Calculated properties

Within DFT (r2SCAN), SnTl<sub>3</sub>Zr<sub>12</sub>(212) (space group No. 47) is found to have an E<sub>vac</sub> − E<sub>F</sub> of 3.64 eV.